crystal, symmetry, case, theory, ionization potential [eV]
BTO (001), C2/c, 11.9 Å thick film, DFT (PBEsol), 5.62